## monoclinic HBO₂ [No. 9]
r²SCAN results
density: 2.58 g/cm^3
observed: HBO2 (phase not stated): density 1.79 g/cm³

## tetragonal Li₂CaPH [No. 123]
r²SCAN results
density: 1.89 g/cm^3
cohesive energy (E_coh): 2.97 eV/atom

## orthorhombic CdSnF₄ [No. 39]
r²SCAN+rVV10 results
density: 5.79 g/cm^3
E_compound − E_competing phases: 27 meV atom⁻¹
cohesive energy (E_coh): 3.85 eV/atom

## La3SnC [Pm-3m]
r²SCAN results
density: 6.37 g/cm^3
E_compound − E_competing phases: -19 meV atom⁻¹
electronic density of states at the Fermi level N(EF): 0.48 per eV per atom

## trigonal Ba₂CaLaSb₃ [No. 158]
r²SCAN+rVV10 results
density: 5.34 g/cm^3
cohesive energy (E_coh): 4.10 eV/atom

## hexagonal Pa₁₄Ni₈Cu₄₂Al [No. 174]
r²SCAN results
density: 11.02 g/cm^3
E_compound − E_competing phases: 23 meV atom⁻¹
electronic density of states at the Fermi level N(EF): 0.59 per eV per atom

## monoclinic Hg₃Al₂S₄ [No. 12]
r²SCAN+D4 results
density: 6.07 g/cm^3

## trigonal Li₂PoF₆ [No. 162]
r²SCAN results
density: 5.28 g/cm^3
cohesive energy (E_coh): 3.91 eV/atom

## hexagonal YNi₃H [No. 194]
r²SCAN results
density: 7.55 g/cm^3
cohesive energy (E_coh): 4.37 eV/atom
electronic density of states at the Fermi level N(EF): 0.204 per eV per atom

## rhombohedral Ca₃Co₂O₆ [No. 167]
r²SCAN results
density: 4.53 g/cm^3

## orthorhombic Rb₂SbF₅ [No. 63]
r²SCAN results
density: 4.32 g/cm^3
E_compound − E_competing phases: -57 meV atom⁻¹
cohesive energy (E_coh): 3.88 eV/atom

## rhombohedral LiCaCeIr₃ [No. 160]
r²SCAN results
density: 12.11 g/cm^3
E_compound − E_competing phases: 60 meV atom⁻¹
cohesive energy (E_coh): 5.37 eV/atom
electronic density of states at the Fermi level N(EF): 0.68 per eV per atom

## A15 Nb3Ge [Pm-3n]
r²SCAN results
density: 8.57 g/cm^3
E_compound − E_competing phases: 50 meV atom⁻¹
electronic density of states at the Fermi level N(EF): 1.34 per eV per atom
observed: density 8.47 g/cm³ (β-W type, X-ray density)

## tetragonal YSc₃Ge₂C [No. 107]
r²SCAN results
density: 4.54 g/cm^3
E_compound − E_competing phases: 3 meV atom⁻¹
cohesive energy (E_coh): 5.46 eV/atom
electronic density of states at the Fermi level N(EF): 0.06 per eV per atom

## monoclinic La₄N₂Se₃ [No. 15]
r²SCAN+rVV10 results
density: 6.01 g/cm^3
E_compound − E_competing phases: -64 meV atom⁻¹
cohesive energy (E_coh): 6.00 eV/atom

## hexagonal ThScB₄ [No. 191]
GGA-PBEsol results
density: 7.77 g/cm^3
electronic density of states at the Fermi level N(EF): 0.25 per eV per atom

## monoclinic Ta₂MoH₂ [No. 8]
r²SCAN results
density: 13.47 g/cm^3
cohesive energy (E_coh): 5.35 eV/atom
electronic density of states at the Fermi level N(EF): 0.30 per eV per atom

## tetragonal ordered CuTe₀.₅Se₀.₅ [No. 99]
r²SCAN results
density: 6.49 g/cm^3
electronic density of states at the Fermi level N(EF): 0.636 per eV per atom

## NaTl2YCl6 [Fm-3m]
r²SCAN+rVV10 results
density: 4.28 g/cm^3
E_compound − E_competing phases: 47 meV atom⁻¹
cohesive energy (E_coh): 3.78 eV/atom

## tetragonal AgCuI₂ [No. 115]
r²SCAN+D4 results
density: 5.76 g/cm^3
E_compound − E_competing phases: 26 meV atom⁻¹

## trigonal Ba₄Mg₂₁Te₅ [No. 150]
r²SCAN+rVV10 results
density: 3.25 g/cm^3
E_compound − E_competing phases: 88 meV atom⁻¹
cohesive energy (E_coh): 2.53 eV/atom
electronic density of states at the Fermi level N(EF): 0.31 per eV per atom

## hexagonal TiH₂ [No. 186]
r²SCAN results
density: 3.76 g/cm^3
cohesive energy (E_coh): 3.57 eV/atom
electronic density of states at the Fermi level N(EF): 0.256 per eV per atom
observed: TiH2 (phase not stated): density 3.752 g/cm³ (298 K), cohesive energy 3.59 eV per atom

## rhombohedral Sr₂RuIr₃ [No. 166]
r²SCAN results
density: 12.33 g/cm^3
cohesive energy (E_coh): 5.39 eV/atom
electronic density of states at the Fermi level N(EF): 0.76 per eV per atom

## tetragonal Sr₂CdN₂ [No. 139]
r²SCAN+rVV10 results
density: 5.23 g/cm^3
E_compound − E_competing phases: 37 meV atom⁻¹
cohesive energy (E_coh): 3.55 eV/atom